At the r2SCAN meta-GGA level, Sr2La2MgO8 (No. 15) shows a mass density of 5.46 g/cc, an E_compound − E_competing phases of 71 meV atom⁻¹ and an E_coh of 5.54 eV/atom.
At the r2SCAN meta-GGA level, SnBa3Se4Cl2 (No. 36) shows a mass density of 4.29 g/cc and an E_coh of 4.21 eV/atom.
According to r²SCAN+D4, AuSbSe (No. 29) has a mass density of 8.33 g/cc and an E_compound − E_competing phases of 25 meV atom⁻¹.
According to DFT (PBEsol), Li2Y2MgHfZr3N8 (P3m1) has a mass density of 6.57 g/cc, an E_compound − E_competing phases of 18 meV atom⁻¹ and a DOS at EF of 0.13 per eV per atom.
According to r2SCAN meta-GGA, GePS (No. 52) has a mass density of 3.18 g/cc, an E_compound − E_competing phases of -20 meV atom⁻¹ and an E_coh of 3.64 eV/atom.
At the r2SCAN meta-GGA level, CeHf2O6 (P-31m) shows a mass density of 8.05 g/cc, an E_compound − E_competing phases of 137 meV atom⁻¹ and an E_coh of 7.39 eV/atom.
At the r²SCAN+rVV10 level, MgTe8 (No. 1) shows a mass density of 5.79 g/cc and an E_coh of 2.57 eV/atom.
At the r²SCAN+rVV10 level, In5Rb9As8 (No. 68) shows a mass density of 4.38 g/cc, an E_compound − E_competing phases of 23 meV atom⁻¹ and an E_coh of 2.62 eV/atom.
According to r²SCAN+rVV10, Fe2RuTe3Se3 (Pmn21) has a mass density of 7.96 g/cc, an E_compound − E_competing phases of 76 meV atom⁻¹ and an E_coh of 3.84 eV/atom.
When PdTe (P63/mmc) is measured, the density is 9.18 g/cm³ (kotulskite, nickeline type). At the r2SCAN meta-GGA level, kotulskite (palladium monotelluride) (No. 194) shows a mass density of 8.84 g/cc, an E_compound − E_competing phases of 12 meV atom⁻¹ and a DOS at EF of 0.54 per eV per atom.
According to r2SCAN meta-GGA, CaZr2RuIn2 (P4/mmm) has a mass density of 6.99 g/cc, an E_coh of 4.58 eV/atom and a DOS at EF of 0.375 per eV per atom.
At the r²SCAN+U level, MoSrBa2O6 (No. 14) shows a mass density of 5.83 g/cc and an E_compound − E_competing phases of -19 meV atom⁻¹.
According to r2SCAN meta-GGA, Ag4Mn (No. 87) has a mass density of 9.54 g/cc, an E_compound − E_competing phases of 27 meV atom⁻¹, an E_coh of 2.92 eV/atom and a DOS at EF of 0.31 per eV per atom.
According to r2SCAN meta-GGA, Al3ScO6 (No. 146) has a mass density of 4.00 g/cc, an E_compound − E_competing phases of 56 meV atom⁻¹ and an E_coh of 6.57 eV/atom.
At the DFT (PBEsol) level, Sc2SbBr2 (P-3m1) shows a mass density of 4.62 g/cc, an E_compound − E_competing phases of 14 meV atom⁻¹ and a DOS at EF of 0.37 per eV per atom.
At the r2SCAN meta-GGA level, Al8ZnNi6Tb2Si (No. 65) shows a mass density of 6.07 g/cc and a DOS at EF of 0.307 per eV per atom.
At the r²SCAN+rVV10 level, ordered Ge0.5Si0.5As (No. 186) shows a mass density of 4.46 g/cc and an E_coh of 3.80 eV/atom.
At the r2SCAN meta-GGA level, LiTi6C5O2 (R-3m) shows a mass density of 4.64 g/cc, an E_compound − E_competing phases of 3 meV atom⁻¹, an E_coh of 6.79 eV/atom and a DOS at EF of 0.17 per eV per atom.
At the r²SCAN+rVV10 level, Mg11ZnN2O20H14F8 (No. 1) shows a mass density of 2.58 g/cc, an E_compound − E_competing phases of 15 meV atom⁻¹ and an E_coh of 4.41 eV/atom.
According to r²SCAN+rVV10, W4Mo3Te6S8 (P-3) has a mass density of 7.34 g/cc, an E_compound − E_competing phases of 16 meV atom⁻¹ and an E_coh of 4.98 eV/atom.
At the rev-vdW-DF2 level, InGe2Te4 (No. 166) shows a mass density of 6.29 g/cc, an E_compound − E_competing phases of 18 meV atom⁻¹ and a DOS at EF of 0.35 per eV per atom.
According to r2SCAN meta-GGA, NaLaSn2P4S12 (No. 1) (spin-unpolarized) has a mass density of 3.23 g/cc and an E_coh of 3.80 eV/atom.
At the HSE06 hybrid DFT level, garnet-type Sm3Li3Te2O12 shows a mass density of 6.33 g/cc and an E_compound − E_competing phases of -46 meV atom⁻¹.
According to r²SCAN+U, ilmenite-type VCuO3 (No. 148) has a mass density of 5.35 g/cc and an E_compound − E_competing phases of 15 meV atom⁻¹.